Calculated properties

Q: What does r2SCAN+rVV10 give for a neutral N atom on Si's site in Cl-terminated Si(110) (1.25 nm² supercell) (remark: includes a rearrangement of the surface; includes the strain of a crowded layer; the dopant has lost some of that site's bonds)?
A: The mean N–host bond length ⟨d⟩ at a site in the outermost atomic layer is 1.80 Å.

Task: estimate the DFT-PBEsol result for S diffusion in the Σ9 symmetric tilt grain boundary of fcc Ir with (221) boundary plane and [1-10] tilt axis (remark: the same calculation in r2SCAN missed its lab check).
Answer: energy difference between substitutional S and the most stable state of S there 0.00 eV, substitutional sulfur–iridium vacancy pair energy relative to the most stable sulfur state there 0.76 eV and relative energy of the S interstitial or interstitialcy, referenced to the most stable S state there 0.04 eV

Q: What does DFT-r2SCAN give for an O atom (bonded to 4 Zn; 3.59 Å from the defect) (the higher in coupling of 2 such) at interstitial H (charge -1; as a hydroxyl; nearest metals Zn at 2.3 Å, Zn at 2.5 Å, Zn at 2.8 Å, Zn at 3.0 Å and Zn at 3.4 Å) in amorphous oxide of Ga and Zn in the atomic ratio 1:5 (remark: such values missed their lab check; a learned potential made the glass; metals trap two of the electrons, and in HSE06 such forms are almost never as stable as charge +1; includes a lasting rearrangement of the glass)?
A: The C_Q(¹⁷O) is 2.48 MHz and the asymmetry parameter of the nuclear quadrupole interaction is 0.72.

Q: What does DFT-r2SCAN give for a defect pair of a substitutional S dopant and an interstitial N atom (S_Si–N_i) in diamond cubic Si in #227 (charge 0, Cs symmetry, local vibrational mode: the 3rd highest of 3) (remark: a nearby empty level may soften the modes too much; may depend on the cell's size and k-points)?
A: The Δω_harm (¹⁴N → ¹⁵N at the defect N) is -2.4 cm^-1 and the change in harmonic wavenumber when one silicon-28 atom 1.77 Å from the defect's nitrogen is replaced by silicon-30 is -10.7 cm^-1.

Q: What does ωB97M-V/SMD//B3LYP-D4 give for the aqueous oxidation of the Ge-Ge bond of GeH2(GeH3)-GeH3 (a cluster model of germanium) by HO2⁻ (no further explicit waters, etchant at 1 mol/L, one-step oxidation) (remark: this method missed its lab check; the change with temperature is unreliable; with so few waters the barrier may be far off; ωB97M-V's barriers for Ge and SiGe are far above those from measured etch rates)?
A: The overall free-energy barrier ΔG‡ (80 °C, largest climb from the reactants or any earlier minimum) is 95.6 kJ/mol and the lg(k/s⁻¹) per bond from Eyring theory at 80 °C and c(etchant) = 1 mol/L is -1.3.

Task: estimate the HSE06 on r2SCAN+rVV10 cells result for amorphous-phase Al2O3 (remark: a learned potential made the glass).
Answer: theoretical electronic gap with band tails included 5.53 eV

Task: estimate the LAK with a full core hole on r2SCAN geometries result for an O atom (neighbours Ga at 1.82 Å (which has 3 O), Zn at 1.97 Å (4 O), In at 2.26 Å (6 O); 1.74 Å from the defect) at an O vacancy (charge 0; the missing O was bonded to 1 In, 1 Ga and 1 Zn; nearest metals Ga at 1.4 Å, Zn at 2.0 Å, In at 2.0 Å, In at 3.3 Å and Zn at 3.4 Å) in amorphous In-Ga-Zn oxide (In:Ga:Zn = 2:3:1) (1 eV broadening, energy scale calibrated to ZnO's measured peak) (remark: such values missed their lab check; a learned potential made the glass).
Answer: onset energy of the oxygen K-edge NEXAFS spectrum at the 0.25 Mb level 531.36 eV, intensity-weighted mean energy of the O K-edge absorption (528–548 eV) 538.37 eV, E_peak (O K-edge XAS, peak 1 of 4) 532.6 eV, O K-edge NEXAFS peak energy (2nd peak out of 4) 534.8 eV, hν at O K-edge XAS peak 3 of 4 538.0 eV and O K-edge XAS peak position (4th of 4 peaks) 541.0 eV

Task: estimate the optB88-vdW//rev-vdW-DF2 result for SiF2 adsorbed on silicon-terminated ZrSi2(021) (lattice axes c < a < b) (remark: the same calculation in rev-vdW-DF2 missed its lab check on binding energies).
Answer: harmonic Gibbs free energy of adsorption at 10 Pa and 200 °C -0.74 eV, harmonic Gibbs free energy of adsorption at 10 Pa and 300 °C -0.49 eV and harmonic Gibbs free energy of adsorption at 10 Pa and 400 °C -0.24 eV

Task: estimate the r2SCAN+rVV10//rev-vdW-DF2 result for Ni(CH2CHCH2)Cp adsorbed on Ni-terminated δ-Ni2Si(100) (axes b < a < c) precovered with 1.9 CH2CHCH2 per nm² (supercell area of 1.05 nm²) (remark: the same calculation in rev-vdW-DF2 missed its lab check on clean surfaces; it binds differently on the clean surface).
Answer: shift in adsorption energy vs. the clean surface (positive if weaker) 1.25 eV

Q: What does LC-ωPBE-D3(BJ)/SMD//B3LYP-D4 give for the aqueous oxidation of the Si-Si bond of Si(OH)3-Si(OH)3 (a cluster model of silicon) by peracetic acid (3 further explicit waters, etchant at 1 mol/L, multistep oxidation) (remark: this method missed its lab check)?
A: The overall free-energy barrier ΔG‡ (25 °C, largest climb from the reactants or any earlier minimum) is 97.0 kJ/mol and the lg(k/s⁻¹) per bond from Eyring theory at 25 °C and c(etchant) = 1 mol/L is -4.2.

Task: estimate the rev-vdW-DF2 result for the band of the rock of CH3 bonded to three Mo (the higher in wavenumber of 2 such; one mode per cell) at the reacting site before the step Me* + H* → CH4 (earlier: CH4 dissociates at a bond to H) on clean Mo(110) surface (1.1 nm² surface cell) (remark: not checked against measurements).
Answer: I_IR per cell (E ⊥ surface) 0.0 km/mol

Q: What does DFT-HSE06 give for Al on Si's site next to P on Si's site in ZrSiO4 in I41/amd (charge +1, spin 1/2, about Cs symmetry, nucleus: Si with 4 O at 1.62 to 1.63 Å, 3.54 Å from the atom with the most spin, mean of 2 alike) (remark: the isotropic part lacks core polarization)?
A: The smallest-magnitude principal value of the ²⁹Si hyperfine tensor is 0.58 MHz, the intermediate-magnitude principal value of the ²⁹Si hyperfine tensor is 1.49 MHz and the largest-magnitude principal value of the ²⁹Si hyperfine tensor is 1.57 MHz.

Q: What does transition-state theory on RPBE with r2SCAN+rVV10's prefactor give for an isolated Sb adatom at the A step of stepped Cu(111) (square microfacet) (remark: the same calculation in r2SCAN+rVV10 missed its lab check on barriers; the prefactor is assumed, and may be tenfold off)?
A: The exchange rate per path for step descent at 25 °C is 2e+10 s⁻¹ and the exchange rate per path for step descent at 100 °C is 5e+10 s⁻¹.

Q: What does DFT-HSE06 give for a defect pair of O-site F and Hf-site Sc (F_O–Sc_Hf) in HfO2 in #29 (charge +1, spin 1/2, on the O site with 3 Hf at a mean 2.10 Å, about C1 symmetry, nucleus: Sc with 6 O at 2.08 to 2.27 Å and 1 F at 2.15 Å, part of the defect, 2.27 Å from the atom with the most spin) (remark: a lower, rearranged state exists; the electron may be partly the host's own)?
A: The atomic spin population (Voronoi partitioning) is -0.007 electrons, the PAW-sphere s spin population of the atom is -0.001 electrons, the p contribution to the site's PAW-sphere spin magnetisation is -0.001 electrons and the integrated d spin density inside the atomic PAW sphere is -0.008 electrons.

Q: What does RPBE give for diffusion of the interstitial N along the coincidence interface of tetragonal MoSi2(110) with Ti(0001) (commensurate 4:9 supercell, rotated 0.1°, with Ti strained 2.8%/2.5%) (remark: the same calculation in r2SCAN missed its lab check; an idealized interface; the defect probably lies lower away from the interface)?
A: The defect segregation energy with respect to bulk MoSi2 (negative = bound) is -5.08 eV.

Q: What does HISS give for a Si₂Ge≡Ge• centre near the SiO2/relaxed Si0.5Ge0.5(001) interface (0.9 Å into the Si0.5Ge0.5 from interface 1, total charge 0, reaction: Ge-H + HF → Ge-F + H2) (remark: one path at one site in one model; not checked against measurements)?
A: The forward energy barrier is 2.07 eV, the back-reaction barrier, E_b,rev is 1.08 eV and the energy change of the reaction (products minus reactants) is 0.98 eV.

Q: What does rev-vdW-DF2 give for the reaction SiH3Cl* → SiH2Cl* + H* on Ru/Si-terminated CsCl-type RuSi(110) precovered with 14.4 Si per nm² (0.97 nm² cell) (remark: this method missed its lab check on clean surfaces' barriers; it binds differently on the clean surface)?
A: The difference in gas-referenced transition-state energy between the covered and clean surfaces (covered − clean) is 1.77 eV.

Q: What does binary-encounter-Bethe (BEB) theory on G0W0 levels//ωB97X-D3(BJ) give for gaseous WCl5(NHtBu) (name: (tert-butylamido)pentachlorotungsten) (remark: not checked against measurements)?
A: The electron-impact ionisation rate coefficient for Maxwellian electrons at kT = 2 eV is 7.5e-16 m³/s, the electron-impact ionisation rate coefficient for Maxwellian electrons at kT = 3 eV is 6.9e-15 m³/s, the electron-impact ionisation rate coefficient for Maxwellian electrons at kT = 5 eV is 4.8e-14 m³/s and the electron-impact ionisation rate coefficient for Maxwellian electrons at kT = 10 eV is 2.6e-13 m³/s.

Q: What does DFT-PBEsol give for W diffusion along the coincidence interface of Ru(0001) with bcc Ta(110) (matched at 6:5 surface cells, rotated by 19.5°, Ta strained by 0.2% and -1.8%) (remark: the same calculation in r2SCAN missed its lab check; an idealized interface; metastable, as the host can rebuild around the defect)?
A: The Q along [2-1-10] (formation + migration) is 4.29 eV, the Q along [01-10] (formation + migration) is 4.45 eV, the activation energy difference relative to bulk diffusion, along the easiest direction is -1.26 eV and the E_a,gb(min) − E_a,bulk + ΔE_seg is -1.37 eV.

Q: What does r2SCAN+rVV10 give for the band of the antisymmetric C-H stretch of CH3 bonded to N (the lower in wavenumber of 2 such; 2 modes per cell) at the reacting site after the step N-Hf(NH2)(NMe2)2* + NH3 → N-Hf(NH2)2(NMe2)* + HNMe2 (earlier: Hf(NMe2)4 binds at N-H and loses NMe2 as HNMe2, then NH3 replaces the grafted group's NMe2 with NH2, releasing HNMe2) on (0001)-oriented β-Si3N4 with 6.0 NH2 and 6.0 NH surface species per nm² (1.5 nm² surface cell) (remark: such values missed their lab check in r2SCAN+rVV10; the product may have lower forms)?
A: The harmonic wavenumber of the lowest mode in the band is 2938 cm^-1, the highest harmonic frequency in the band is 2953 cm^-1, the harmonic frequency ω seen with the IR field perpendicular to the surface plane is 2939 cm^-1 and the harmonic wavenumber for an electric field parallel to the surface is 2950 cm^-1.

Task: estimate the DFT-r2SCAN result for a defect pair of Sc-site Mg and O-site N (Mg_Sc–N_O) in cubic O3Sc2 in #206 (global-minimum configuration found for each charge state) (remark: the supercell may bias an open shell's anisotropy; not checked against measurements).
Answer: minimum dE_f/dε over defect orientations for biaxial tensile strain in the (001) plane, q = +3, E_F at the VBM -121 meV/%, upper bound over defect orientations of the formation energy change per unit tensile biaxial strain in the (001) plane, charge +3, Fermi level at VBM -83 meV/%, minimum ∂E_form/∂ε over orientations, uniaxial tension along [110] with lateral relaxation, charge state +3, Fermi level at E_v -80 meV/% and max. dE_f/dε over orientations (uniaxial stress ∥ [110], tensile ε > 0, q = +3, E_F = E_VBM) -14 meV/%

Q: What does DFT-r2SCAN give for an O atom (bonded to 3 In at 2.07 to 2.14 Å) in amorphous oxide of In and Zn in the atomic ratio 5:1 (pristine structure from quench run 3) (remark: such values missed their lab check; a learned potential made the glass)?
A: The C_Q(¹⁷O) is 5.11 MHz and the asymmetry parameter of the nuclear quadrupole interaction is 0.39.

Task: estimate the LAK on r2SCAN geometries result for an O atom (bonded to 2 In and 2 Zn; 2.89 Å from the defect) at an O vacancy with one H 2.4 Å away (charge -1; as H on metal; the missing O was bonded to 1 In and 3 Zn; the metals nearest to the vacant site are In at 1.7 Å, Zn at 1.8 Å, Zn at 2.0 Å, Zn at 2.3 Å and In at 3.3 Å) in amorphous oxide of In and Zn in the atomic ratio 1:3 (remark: such values missed their lab check; a learned potential made the glass; it may ionize in a larger cell; metals trap two of the electrons, and in HSE06 such forms are almost never as stable as charge +1).
Answer: C_Q(¹⁷O) -2.66 MHz

Q: What does harmonic transition-state theory on r2SCAN+rVV10//rev-vdW-DF2 give for the reaction MeCpH* → (MeCp)* + H* on Si-terminated HfSi(210) (axes b < c < a) (MeCpH: 1-methylcyclopentadiene) (remark: the same calculation in rev-vdW-DF2 missed its lab check on barriers; the saddle is mainly another motion than the bond's breaking)?
A: The log10 of the forward rate constant in s⁻¹ at 200 °C is 6.7, the log10 of the forward rate constant in s⁻¹ at 300 °C is 7.9, the log10 of the forward rate constant in s⁻¹ at 400 °C is 8.7, the 300 °C reverse rate constant per site at unit coverages, log10(k/s⁻¹) is 1.6 and the log10 of the probability of reaction per surface impingement from the gas at 300 °C is 0.0.